When an N atom (bonded to 3 C; one of 2 alike) of intact adsorbed 1,3-dimethylimidazol-2-ylidene on a-HfO₂ with OH coverage of 6.7 nm⁻² (coverage 0.84 per nm²) is calculated with r2SCAN+rVV10 (remark: one small patch, and a learned potential made the glass), the smallest bonded N–C distance is 1.36 Å, the d_max(N–C) is 1.45 Å and the height above the topmost non-hydrogen atom of the adsorbate-free surface is -0.1 Å.
We ran r2SCAN+rVV10 on an N atom (in C8H23HfN4; bonded to 2 C and Hf, and to W of the surface; one of 3 alike) of reacted Hf(NMe2)4 (split into C8H23HfN4 (on W) and H (on W)) on bare (110)-oriented tungsten surface (coverage 0.88 per nm²) (remark: other products may be lower) and found that its smallest bonded N–C distance is 1.46 Å, its d_max(N–C) is 1.47 Å, its N-Hf bond distance is 2.14 Å, its N(adsorbate)-W(surface) bond distance is 2.29 Å and its height above the topmost non-hydrogen atom of the adsorbate-free surface is 2.3 Å.
We ran r2SCAN+rVV10 on an N atom (in C6H17N2OZr; bonded to 2 C and Zr, and to Ga of the surface) of the adsorbed product of the step O-Zr(NEtMe)3* + H2O → O-Zr(NEtMe)2(OH)* + HNEtMe (earlier: Zr(NEtMe)4 binds at O-H and loses NEtMe as HNEtMe) on a-InGaZnO₄ with OH coverage of 6.9 nm⁻² (coverage 0.86 per nm²) (remark: one small patch, and a learned potential made the glass; the surface is metastable, as it has a lower form; the product may have lower forms) and found that its smallest bonded N–C distance is 1.48 Å, its d_max(N–C) is 1.49 Å, its N-Zr bond distance is 2.39 Å, its N(adsorbate)-Ga(surface) bond distance is 1.95 Å and its height above the topmost non-hydrogen atom of the adsorbate-free surface is 0.3 Å.
We ran r2SCAN+rVV10 on an N atom (bonded to 2 C and Sn; one of 3 alike) of intact adsorbed Sn(NMe2)4 on amorphous Si3N4 with 4.3 NH2 and 4.3 NH per nm² (coverage 0.86 per nm²) (remark: one small patch, and a learned potential made the glass; the surface is metastable, as it has a lower form; partly dissociated, with a bond stretched by over 18%; a bond of the surface opens) and found that its smallest bonded N–C distance is 1.44 Å, its d_max(N–C) is 1.45 Å, its N-Sn bond distance is 2.06 Å and its height above the topmost non-hydrogen atom of the adsorbate-free surface is 3.1 Å.
When an N atom (bonded to 2 C and Hf) of intact adsorbed HfCp(NMe2)3 on (110) surface of molybdenum with a 2×1 superstructure of oxygen in threefold hollows at half-monolayer coverage (coverage 0.89 per nm²) is calculated with r2SCAN+rVV10 (remark: at best metastable, as a reacted form is lower), the smallest bonded N–C distance is 1.45 Å, the d_max(N–C) is 1.46 Å, the N-Hf bond distance is 2.09 Å and the height above the topmost non-hydrogen atom of the adsorbate-free surface is 3.1 Å.
We ran r2SCAN+rVV10 on an N atom (in C8H21HfN2O; bonded to 2 C and Hf; one of 2 alike) of the adsorbed product of the step O-Hf(NEt2)3* + H2O → O-Hf(NEt2)2(OH)* + HNEt2 (earlier: Hf(NEt2)4 binds at O-H and loses NEt2 as HNEt2) on α-cristobalite SiO₂(101) slab with single (Q3) silanols at a coverage of 4.9 nm⁻² (coverage 0.61 per nm²) (remark: the product may have lower forms) and found that its smallest bonded N–C distance is 1.45 Å, its d_max(N–C) is 1.46 Å, its N-Hf bond distance is 2.01 Å and its height above the topmost non-hydrogen atom of the adsorbate-free surface is 2.6 Å.
When an N atom (in C9H24HfN3; bonded to 2 C and Hf; one of 3 alike) of the adsorbed product of the step O-H* + Hf(NEtMe)4 → O-Hf(NEtMe)3* + HNEtMe on Si(100)-(2×1), with one OH and one H on each dimer, and every OH on the same side of the row (coverage 0.85 per nm²) is calculated with r2SCAN+rVV10 (remark: the product may have lower forms), the smallest bonded N–C distance is 1.45 Å, the d_max(N–C) is 1.46 Å, the N-Hf bond distance is 2.02 Å and the height above the topmost non-hydrogen atom of the adsorbate-free surface is 2.6 Å.
When an N atom (in C2H6N; bonded to 2 C, and to 2 La of the surface) of the adsorbed product of the step Hf(NMe2)4 → Hf(NMe2)3* + NMe2* on bare hexagonal La2O3(0001) (coverage 0.83 per nm²) is calculated with r2SCAN+rVV10 (remark: the product may have lower forms), the smallest bonded N–C distance is 1.45 Å, the d_max(N–C) is 1.47 Å, the smallest r(N–La) to a substrate atom is 2.56 Å, the length of the longest bond from nitrogen to surface lanthanum is 2.69 Å and the height above the topmost non-hydrogen atom of the adsorbate-free surface is 0.9 Å.
When an N atom (bonded to 2 C and Hf; one of 4 alike) of gaseous tetrakis(dimethylamido)hafnium (Hf(NMe2)4) (isolated molecule) is calculated with r2SCAN+rVV10, the smallest bonded N–C distance is 1.44 Å, the d_max(N–C) is 1.45 Å and the N-Hf bond distance is 2.03 Å.
When an N atom (bonded to 2 C and Hf, and to Ru of the surface; one of 3 alike) of intact adsorbed Hf(NEtMe)4 on bare (0001)-oriented ruthenium surface (coverage 0.63 per nm²) is calculated with r2SCAN+rVV10, the smallest bonded N–C distance is 1.46 Å, the d_max(N–C) is 1.47 Å, the N-Hf bond distance is 2.17 Å, the N(adsorbate)-Ru(surface) bond distance is 2.22 Å and the height above the topmost non-hydrogen atom of the adsorbate-free surface is 2.3 Å.
We ran r2SCAN+rVV10 on an N atom (bonded to 2 C and Hf, and to Ti of the surface; one of 2 alike) of intact adsorbed Hf(NMe2)4 on bare C54-TiSi2(001) (coverage 0.64 per nm²) (remark: the thin slab distorts; the surface is metastable, as it has a lower form) and found that its smallest bonded N–C distance is 1.47 Å, its d_max(N–C) is 1.48 Å, its N-Hf bond distance is 2.35 Å, its N(adsorbate)-Ti(surface) bond distance is 2.11 Å and its height above the topmost non-hydrogen atom of the adsorbate-free surface is 2.2 Å.
When an N atom (bonded to 2 C and Ti; one of 4 alike) of gaseous tetrakis(dimethylamido)titanium (Ti(NMe2)4) (isolated molecule) is calculated with r2SCAN+rVV10, the smallest bonded N–C distance is 1.44 Å, the d_max(N–C) is 1.45 Å and the N-Ti bond distance is 1.91 Å.
We ran r2SCAN+rVV10 on an N atom (in C6H19N3Si; bonded to 2 C and Si) of reacted SiH(NMe2)3 (rearranged) on Ir(111), with a quarter layer of O in fcc hollows (2×2) (coverage 0.98 per nm²) (remark: other products may be lower) and found that its smallest bonded N–C distance is 1.44 Å, its d_max(N–C) is 1.46 Å, its N-Si bond distance is 1.70 Å and its height above the topmost non-hydrogen atom of the adsorbate-free surface is 3.4 Å.
We ran r2SCAN+rVV10 on an N atom (in C2H6N; bonded to 2 C, and to Al and Ru of the surface) of reacted Sn(NMe2)4 (split into C6H18N3Sn (on Al and Ru) and C2H6N (on Al and Ru)) on bare RuAl(110) surface (coverage 1.00 per nm²) (remark: other products may be lower) and found that its smallest bonded N–C distance is 1.46 Å, its d_max(N–C) is 1.47 Å, its N(adsorbate)-Al(surface) bond distance is 1.96 Å, its N(adsorbate)-Ru(surface) bond distance is 2.21 Å and its height above the topmost non-hydrogen atom of the adsorbate-free surface is 1.7 Å.
When an N atom (in C6H18HfN3; bonded to 2 C and Hf; accepting an H bond from O; one of 3 alike) of the adsorbed product of the step O-H* + Hf(NMe2)4 → O-Hf(NMe2)3* + HNMe2 on OH-terminated bixbyite In₂O₃(111) with a bridging OH density of 3.4 nm⁻² (coverage 0.56 per nm²) is calculated with r2SCAN+rVV10 (remark: the product may have lower forms), the smallest bonded N–C distance is 1.46 Å, the d_max(N–C) is 1.47 Å, the N-Hf bond distance is 2.19 Å, the r(H···A) as hydrogen-bond acceptor from O–H is 1.61 Å and the height above the topmost non-hydrogen atom of the adsorbate-free surface is 2.0 Å.
When an N atom (in C6H18N3Si; bonded to 2 C and Si, and to Rh of the surface; one of 2 alike) of reacted SiH(NMe2)3 (split into C6H18N3Si (on Rh) and H (on Rh)) on bare (111)-oriented rhodium surface (coverage 1.01 per nm²) is calculated with r2SCAN+rVV10 (remark: other products may be lower), the smallest bonded N–C distance is 1.47 Å, the d_max(N–C) is 1.48 Å, the N-Si bond distance is 1.83 Å, the N(adsorbate)-Rh(surface) bond distance is 2.17 Å and the height above the topmost non-hydrogen atom of the adsorbate-free surface is 2.3 Å.
We ran r2SCAN+rVV10 on an N atom (in C6H18HfN3; bonded to 2 C and Hf; one of 3 alike) of the adsorbed product of the step N-H* + Hf(NMe2)4 → N-Hf(NMe2)3* + HNMe2 on AlN(10-10) slab with each top Al terminated by a single NH₂ and each top N by a single H (coverage 1.08 per nm²) (remark: the product may have lower forms) and found that its smallest bonded N–C distance is 1.45 Å, its d_max(N–C) is 1.46 Å, its N-Hf bond distance is 2.12 Å and its height above the topmost non-hydrogen atom of the adsorbate-free surface is 2.0 Å.
When an N atom (in C6H18HfN3; bonded to 2 C and Hf, and to Ga of the surface) of the adsorbed product of the step Hf(NMe2)4 → Hf(NMe2)3* + NMe2* on bare GaAs(110) surface (coverage 0.74 per nm²) is calculated with r2SCAN+rVV10 (remark: the product may have lower forms), the smallest bonded N–C distance is 1.48 Å, the d_max(N–C) is 1.49 Å, the N-Hf bond distance is 2.22 Å, the N(adsorbate)-Ga(surface) bond distance is 2.14 Å and the height above the topmost non-hydrogen atom of the adsorbate-free surface is 1.6 Å.
When an N atom (in C6H15InN; bonded to 3 C, and to Cu of the surface) of reacted (3-dimethylaminopropyl)dimethylindium (split into C6H15InN (on Cu) and CH3 (on Cu)) on bare Cu(111) (coverage 1.14 per nm²) is calculated with r2SCAN+rVV10 (remark: other products may be lower), the smallest bonded N–C distance is 1.47 Å, the d_max(N–C) is 1.49 Å, the N(adsorbate)-Cu(surface) bond distance is 2.22 Å and the height above the topmost non-hydrogen atom of the adsorbate-free surface is 2.5 Å.
We ran r2SCAN+rVV10 on an N atom (in C6H18HfN3; bonded to 2 C and Hf; one of 3 alike) of the adsorbed product of the step Si-H* + Hf(NMe2)4 → Si-Hf(NMe2)3* + HNMe2 on (2×1)-reconstructed Si₀.₅Ge₀.₅(100) with each dimer atom capped by a single H (coverage 0.82 per nm²) (remark: one random arrangement of the alloy; the product may have lower forms) and found that its smallest bonded N–C distance is 1.44 Å, its d_max(N–C) is 1.45 Å, its N-Hf bond distance is 2.00 Å and its height above the topmost non-hydrogen atom of the adsorbate-free surface is 3.1 Å.
When an N atom (in C2H6N; bonded to 2 C, and to Zn of the surface) of the adsorbed product of the step Hf(NMe2)4 → Hf(NMe2)3* + NMe2* on bare wurtzite ZnO(10-10) (coverage 0.75 per nm²) is calculated with r2SCAN+rVV10 (remark: the product may have lower forms), the smallest bonded N–C distance is 1.42 Å, the d_max(N–C) is 1.45 Å, the N(adsorbate)-Zn(surface) bond distance is 1.91 Å and the height above the topmost non-hydrogen atom of the adsorbate-free surface is 2.0 Å.
We ran r2SCAN+rVV10 on an N atom (in C9H17N2O3Zr; bonded to 2 C and Zr, and to Zr of the surface; one of 2 alike) of the adsorbed product of the step O-Zr(C5H5)(NMe2)2* + O3 → O-Zr(NMe2)2(C5H5O3)* (earlier: ZrCp(NMe2)3 binds at O-H and loses NMe2 as HNMe2) on ZrO₂(-111) (monoclinic, hydroxylated, bridging OH at 4.5 nm⁻²) (coverage 0.75 per nm²) (remark: the product may have lower forms) and found that its smallest bonded N–C distance is 1.46 Å, its d_max(N–C) is 1.47 Å, its N-Zr bond distance is 2.23 Å, its N(adsorbate)-Zr(surface) bond distance is 2.42 Å and its height above the topmost non-hydrogen atom of the adsorbate-free surface is 0.9 Å.
When an N atom (bonded to 2 C) of gaseous 1,2,4-triazole (isolated molecule) is calculated with r2SCAN+rVV10, the smallest bonded N–C distance is 1.32 Å and the d_max(N–C) is 1.36 Å.
We ran r2SCAN+rVV10 on an N atom (bonded to 2 C and Si, and to Si of the surface) of intact adsorbed SiH3(NEt2) on adsorbate-free (111) surface of CoSi₂ with Si/Co/Si as its top three atomic layers (coverage 0.91 per nm²) (remark: at best metastable, as a reacted form is lower) and found that its smallest bonded N–C distance is 1.51 Å, its d_max(N–C) is 1.52 Å, its N-Si bond distance is 1.82 Å, its N(adsorbate)-Si(surface) bond distance is 2.07 Å and its height above the topmost non-hydrogen atom of the adsorbate-free surface is 2.2 Å.